Calculated properties

Within r²SCAN, Ga2AlN3 [Cmc21] is found to have a rigidity modulus of 120 GPa and a Young's modulus of 300 GPa.
Y3AgN [Imma] was studied in Boltzmann equation in the hybrid HSE06, where its proportion of κ_lat carried by interband phonon tunnelling at room temperature in HSE06 equals 5.95 % and its mean relative phonon linewidth at room temperature (HSE06) equals 1.9 %.
Within r2SCAN+rVV10, SrAu8Bi3 [R3m] is found to have a V/N of 21.5 Å³/atom.
Within r²SCAN, the (301) surface of Ho2S [Pnma] is found to have a surface formation energy of 0.95 J/m^2.
Within r²SCAN, Ta3MnFe8 [R3m] is found to have a magnetic moment of 1.64 μB per atom.
Sc3HfO [Pm-3m] was studied in PBEsol, where its computed E_gap equals 0.00 eV.
Ba2Ag2Se3 [C2/m] was studied in r2SCAN+rVV10, where its magnetic moment equals 0.00 μB per atom.
When Y2O2S (P-3m1) is measured, the density is 4.9 g/cm³ (Tb-activated phosphor). Within r²SCAN, hexagonal Y2O2S is found to have a mass density of 4.88 g/cm^3, an E_compound − E_competing phases of -103 meV per atom and an atomization energy per atom of 6.88 eV atom⁻¹.